{"compound": "pseudomorphic Os film on Pt(111)", "system": "film thickness of 2 monolayers", "method": "r²SCAN+rVV10", "remark": "the slab's magnetism may be an artefact", "work function [eV]": 5.37, "shortest distance from the first layer to substrate Pt [Å]": 2.71, "Bader charge per atom of the first layer [e]": 0.22, "magnitude of the top layer's Hirshfeld spin moment per atom [μB]": 0.00, "top layer's d-band centre relative to the Fermi level [eV]": -1.85}
{"compound": "amorphous Si₃N₄ film surface with NH₂ and NH site densities of 4.3 and 4.3 nm⁻², respectively", "system": "reaction [C2H3O2]* + Ru(PhEt)(Et-chd) → [C2H3O2]Ru(PhEt)* + Et-chd (Ru(PhEt)(Et-chd) = (1-ethyl-1,4-cyclohexadiene)(ethylbenzene)ruthenium) at a full inhibitor layer of acetic acid (bound by AcOH + NH2* → C2H3O2* + NH3; 4.3 per nm²), surface cell area 1.16 nm², p = 10 Pa", "method": "transition-state theory on optB88-vdW//r²SCAN+rVV10", "remark": "not checked against measurements; from a constrained structure, not a true saddle; its edge-sharing tetrahedra may be unusually reactive; one patch of a glass that a learned potential made; the products lie above the transition state; the slab has a lower form; with estimated vibrations", "log10 of the reaction probability per collision (250 °C)": -16.7}
{"compound": "amorphous SiC:H dielectric whose H atomic fraction is 42% (represented by Si₄₀C₄₄H₆₀)", "system": "reaction Si-CH3 + HF → Si-F + CH4 of one molecule with one Si-CH3 bond, at one 1.85 Å bond picked for a low transition state, with the attacked Si bonded to 4 C, and the leaving C to 3 H and 1 Si at angles of 105°, 111° and 116° to the bond, at the transition state", "method": "r²SCAN+rVV10", "remark": "the glass is a bond-switching model", "Bader charge of the attacked Si [e]": 2.77, "Bader charge of the leaving C [e]": -0.60, "Bader charge of the molecule's F [e]": -0.79, "Bader charge of the transferred H [e]": 0.40}
{"compound": "BNB on Ir(111)", "method": "rev-vdW-DF2", "net Bader charge on the adsorbate [e]": 0.20, "work function change on adsorption (one adsorbate per 1.03 nm²) [eV]": 0.03, "highest harmonic wavenumber of the adsorbate [cm-1]": 1147}
{"compound": "gas-phase dissociation Si(OEt)3 → Si(OEt)2 + OEt", "method": "r²SCAN-D4//ωB97X-D3(BJ)", "remark": "not checked against measurements; a structure keeps a stray imaginary mode", "bond dissociation energy at 0 K [eV]": 2.87}
{"compound": "clean α-Al₂O₃(0001) surface", "system": "C atom (bonded to 2 C and N) of intact adsorbed aniline, adsorbed at an areal density of 0.73/nm²", "method": "r²SCAN ΔSCF on r²SCAN+rVV10 geometries", "core-level C 1s binding energy (from the vacuum level of the adsorbate-free surface, calibrated to one measured line) [eV]": 291.95}
{"compound": "(2×1)-reconstructed Si(100) with one H on every dimer atom after H→Cl exchange of 1.7 per nm²", "system": "reaction H(surface) + 1/2 Cl2(g) → Cl(surface) + 1/2 H2(g), surface area of 1.18 nm² per cell", "method": "r²SCAN+rVV10", "remark": "this method missed its lab check on metals", "mean reaction energy (from zero up to this coverage) [eV]": -1.81}
{"compound": "gaseous Ge(dmp)2", "system": "dmp: 3-dimethylaminopropyl", "method": "PBE0-D3(BJ)", "dipole moment [D]": 0.61, "HOMO energy [eV]": -4.57, "calculated HOMO-LUMO gap [eV]": 4.37, "zero-point energy [kJ/mol]": 884.1, "standard entropy at 298 K [J/(mol K)]": 528, "harmonic wavenumber of the strongest infrared band [cm-1]": 2986}
{"compound": "gaseous SiF4(py)⁺", "system": "doublet, in loosely held pieces, cation of: tetrafluoro(pyridine)silicon", "method": "ωB97X-D3(BJ)", "shortest Si-F distance [Å]": 1.557, "Si-N distance [Å]": 3.607}
{"compound": "adsorbate-free Mo(110) surface", "system": "ordered monolayer of the amine C8H19N (R-NH2 → RNH2*, R = octyl)", "method": "r²SCAN+rVV10 on rev-vdW-DF2 geometries", "remark": "this kind of calculation missed its lab check", "packing density with the lowest energy per molecule (out of 3.58, 4.09 and 4.77) [molecules/nm²]": 3.58}
{"compound": "non-crystalline Si₂N₂O", "system": "reaction Si-O + HCl → Si-Cl + H-O of one molecule with one Si-O bond, for one representative 1.64 Å Si–O bond, attacked Si coordinated by 1 O and 3 N, leaving O by 2 Si, Si–O–Si angle 126°", "method": "r²SCAN on r²SCAN+rVV10 geometries", "remark": "not checked against measurements; a learned potential made the glass", "energy of the molecule beside the bond before it reacts (relative to the free gas and the empty glass) [eV]": 0.31}
{"compound": "a parallel bilayer of MoSe2 on WSe2 in AbA CaC stacking", "system": "sites lettered from the bottom, anions in capitals, strained to a common lattice, in an applied vertical field D/ε0, positive upward, atoms held fixed", "method": "rev-vdW-DF2", "remark": "not checked against measurements", "out-of-plane electronic polarizability per area over ε0 (slope of the potential step against the field) [Å]": 11.36}
{"compound": "gas-phase dissociation SiCl(NMe2)⁻ → SiCl⁻ + NMe2", "method": "ωB97M-V//ωB97X-D3(BJ)", "remark": "not checked against measurements", "dissociation energy at 0 K [eV]": 3.10}
{"compound": "freestanding SnO₂ thin film with (001) surfaces and 4 cation layers derived from the orthorhombic α-PbO₂-type structure (Pbcn)", "system": "Miller indices referred to a 4.7 × 5.7 × 5.2 Å cell, clean surface", "method": "one-shot HSE06 on r²SCAN+rVV10 orbitals and geometries", "remark": "not checked against measurements; it may have no barrier to the lower form; only metastable; the k-mesh can miss a band edge", "ionisation energy (face with the higher vacuum level) [eV]": 8.45, "ionisation energy (face with the lower vacuum level) [eV]": 8.26}
{"compound": "reaction iPr-dad* → CH3CH(CH3)NCHCH* + CH3CH(CH3)N* on Si-terminated NiSi2(111)", "system": "iPr-dad: 1,4-diisopropyl-1,4-diazabutadiene", "method": "harmonic transition-state theory on optB88-vdW//rev-vdW-DF2", "remark": "the same calculation in rev-vdW-DF2 missed its lab check on barriers", "log10 of the forward rate constant in s⁻¹ (200 °C)": -2.3, "log10 of the forward rate constant in s⁻¹ (300 °C)": 0.3, "log10 of the forward rate constant in s⁻¹ (400 °C)": 2.1, "log10 of the backward rate constant in s⁻¹ (300 °C, per site at unit coverages)": 2.9, "log10 of the reaction probability per collision from the gas (300 °C)": 0.0}
{"compound": "monoclinic hafnium zirconate", "space_group": "Pc", "system": "Hᵢ-Mg_Hf, ordered alloy, lowest-energy configuration for each charge state", "method": "DD-r²SCAN", "remark": "not checked against measurements", "relaxation volume (charge -1, Fermi level at the valence band top) [Å³]": 1.8, "relaxation volume (charge -1, Fermi level at the conduction band bottom) [Å³]": -0.3, "slope of the formation energy with tensile biaxial strain in the (001) plane (charge -1, Fermi level at the valence band top) [meV/%]": -4, "slope of the formation energy with tensile strain under uniaxial stress along [100] (charge -1, Fermi level at the valence band top) [meV/%]": 16}
{"compound": "an O vacancy in amorphous In-Zn oxide (In:Zn = 1:1)", "system": "Fermi level at the conduction band minimum, against ½O2", "method": "HSE06 (relaxed in HSE06)", "remark": "a learned potential made the glass; not checked against measurements", "standard deviation over samples of the formation energy at the most stable site (charge +2) [eV]": 0.25, "standard deviation over samples of the formation energy at the most stable site (charge 0) [eV]": 0.19}
{"compound": "rhombohedral Al₅Mo", "space_group": "R3̄c", "system": "structure optimized with r2SCAN", "method": "r²SCAN + Boltzmann transport with a constant mean free path", "remark": "this method missed its lab check", "apparent carrier density from the size of the mean Hall coefficient at 295 K [×10²² cm⁻³]": 1.68, "Hall mobility at 295 K per nm of mean free path [cm²/(V s)]": 1.74}
{"compound": "Al(C₂H₅)₃Cl(ads) on Al₃Ta(110) with Al termination", "method": "RPBE//rev-vdW-DF2", "remark": "the same calculation in rev-vdW-DF2 missed its lab check", "formation energy (against Al(s), CH4(g), HCl(g) and H2(g)) [eV]": 3.48}
{"compound": "amorphous InGaZnO4", "system": "O atom (bonded to 1 In and 2 Zn; to 1 In and 3 Zn without the defect; 2.36 Å from the defect) at an O vacancy (charge +2; the missing O was bonded to 1 Ga and 3 Zn; nearest metals Zn at 2.1 Å, Zn at 2.1 Å, Ga at 2.1 Å, Zn at 2.3 Å and Ga at 3.1 Å)", "method": "LAK on r²SCAN geometries", "remark": "such values missed their lab check; a learned potential made the glass", "quadrupole coupling C_Q of ¹⁷O [MHz]": 2.81}
{"compound": "H-passivated diamond(111) with a single H on each top-layer C", "system": "band of the C-H stretch of CH bonded to three C (4 modes per cell) at the reacting site after the step C-H* + MoO2Cl2 → C-MoO2Cl* + HCl, in-plane cell area of 0.9 nm²", "method": "rev-vdW-DF2", "remark": "the product may have lower forms", "mean length of the stretching bonds [Å]": 1.108}
{"compound": "C dangling bond on a top-layer C_Si antisite back-bonded to three C atoms near the polar-face SiO₂/4H-SiC interface (model 4)", "system": "0.9 Å into the 4H-SiC from interface 1, the Si face, (0001), of 4H-SiC against SiO2, total charge 0, reaction: C• + HCl → C-Cl + H", "method": "r²SCAN", "remark": "one path at one site in one model; only H's modes are counted; not checked against measurements", "zero-point correction to the forward barrier (with hydrogen) [eV]": -0.171, "zero-point correction to the forward barrier (with deuterium) [eV]": -0.121, "zero-point correction to the reverse barrier (with hydrogen) [eV]": -0.007, "zero-point correction to the reverse barrier (with deuterium) [eV]": -0.005, "zero-point correction to the reaction energy (with hydrogen) [eV]": -0.164, "zero-point correction to the reaction energy (with deuterium) [eV]": -0.116}
{"compound": "an adatom of Bi on free-standing monolayer 1T-SnSe2", "method": "r²SCAN+rVV10", "remark": "a shallow level, mostly set by the cell's size; depends on the cell's size; such values missed their lab check", "transition level above valence band (+1/0) [eV]": 0.77, "transition level below conduction band (+1/0) [eV]": 0.33, "transition level relative to the vacuum level (+1/0) [eV]": -5.56}
{"compound": "monolayer WS2 on a polar monolayer of CuGaP2Se6", "system": "2×2 on 1×1 cells, the polar layer strained to fit, the polar layer's dipole towards WS2, which lies on its side with the Cu", "method": "HSE06 on r²SCAN+rVV10 geometries", "remark": "not checked against measurements", "calculated band gap [eV]": 1.93}